formula	symmetry	system	method	remark	result
h-BN	P6₃/mmc	interstitial lithium (Liᵢ)	r2SCAN+rVV10	-	net atomic charge of Li from Bader analysis, defect charge state +1 0.89 e
tetragonal GeSi₃	P4̄m2	lithium substitutional on silicon (LiSi), an ordered alloy, on the 2g site with 2 Si + 2 Ge neighbours at a mean 2.38 Å	r2SCAN	this charge state isn't settled; may be far off, from a poor partition	net atomic charge of Li from Bader analysis, defect charge state -1 0.82 e
rhombohedral ZnInGaO₄	R3m	lithium substitutional on gallium (LiGa)	r2SCAN	-	net atomic charge of Li from Bader analysis, defect charge state -2 0.90 e
wurtzite AlN	P63mc	interstitial Li	r2SCAN	-	net atomic charge of Li from Bader analysis, defect charge state +1 0.84 e
cubic SrTiO₃	Pm3̄m	lithium substitutional on strontium (LiSr)	r2SCAN	-	net atomic charge of Li from Bader analysis, defect charge state +1 0.93 e; net atomic charge of Li from Bader analysis, defect charge state -1 0.92 e
zinc-blende ZnSe	F-43m	Li on Zn's site	r2SCAN	-	net atomic charge of Li from Bader analysis, defect charge state -1 0.87 e
β-Si₃N₄	-	lithium substitutional on silicon (LiSi)	r2SCAN	-	net atomic charge of Li from Bader analysis, defect charge state +3 0.91 e; net atomic charge of Li from Bader analysis, defect charge state 0 0.86 e; net atomic charge of Li from Bader analysis, defect charge state -1 0.86 e; net atomic charge of Li from Bader analysis, defect charge state -2 0.86 e; net atomic charge of Li from Bader analysis, defect charge state -3 0.86 e
ferroelectric orthorhombic ZrO₂	-	interstitial lithium (Liᵢ)	r2SCAN	-	net atomic charge of Li from Bader analysis, defect charge state +1 0.86 e
wurtzite CdS	-	lithium substitutional on cadmium (LiCd)	r2SCAN+rVV10	-	net atomic charge of Li from Bader analysis, defect charge state +1 0.88 e; net atomic charge of Li from Bader analysis, defect charge state -1 0.89 e
α-quartz SiO₂	-	interstitial lithium (Liᵢ)	r2SCAN	-	net atomic charge of Li from Bader analysis, defect charge state +1 0.90 e
cubic BAs	F4̄3m	interstitial lithium (Liᵢ)	r2SCAN	-	net atomic charge of Li from Bader analysis, defect charge state +1 0.84 e
alpha-SnO	P4/nmm	interstitial Li	r2SCAN+rVV10	-	net atomic charge of Li from Bader analysis, defect charge state +1 0.87 e
triclinic HfZrO₄	P1̄	interstitial lithium (Liᵢ), an ordered alloy	r2SCAN	-	net atomic charge of Li from Bader analysis, defect charge state +1 0.87 e